monoclinic HfO2 in P21/c, Al on Hf's site next to Al on Hf's site, charge -1, spin 1/2, about C1 symmetry, nucleus: Hf with 7 O at 2.03 to 2.32 Å, 4.81 Å from the atom with the most spin by r2SCAN on HSE06 geometries (remark: this charge is never the stable one) => Voronoi spin population of the atom 0.001 electrons
4H-carborundum, (F_C + Sc_Si) complex, 4H polytype, charge +1, spin 1/2, on the hexagonal site of C and the quasi-cubic site of Si, about Cs symmetry, nucleus: Sc with 4 C at 2.08 to 2.94 Å and 1 F at 2.12 Å, part of the defect, 3.0 Å from the atom with the most spin by hybrid DFT (HSE06) => Voronoi spin population of the atom 0.098 electrons, Ns↑ − Ns↓ in the atom's PAW sphere 0.006 electrons, site-projected net spin of p character (PAW sphere) 0.011 electrons, d contribution to the site's PAW-sphere spin magnetisation 0.049 electrons